Calculated properties

crystal & space group & case & method & remark & result \\
\hline
β-tin & - & (110) biaxial strain, ε∥ = +2%, ε⊥ = 0 & DFT (r2SCAN) & - & DOS within ~0.2 eV of EF 0.467 states/eV per atom; average electron speed at the Fermi level 12.71 10⁵ m/s; polarization-averaged intraband plasma energy 8.743 eV; ⟨ρλ⟩ (orientational average) 9.017 10⁻¹⁶ Ω m²; strain energy 8.343 meV atom⁻¹; mean in-plane normal stress in the tension-positive convention 2.331 GPa \\
Ga₃AlCaO₇ & P1, triclinic & under uniaxial strain of +2% in the [010] direction, other dimensions fixed & DFT-PBEsol & without LO-TO splitting & top zone-centre optical mode 838 cm⁻¹ \\